Simulation summary

According to r2SCAN, Sr$_{4}$AgAu$_{3}$Bi$_{4}$ (space group Cm, no. 8) has an average nearest-neighbor distance around Au (CN = 3) of 2.818 Å and an average nearest-neighbor distance around Ag (CN = 3) of 2.808 Å.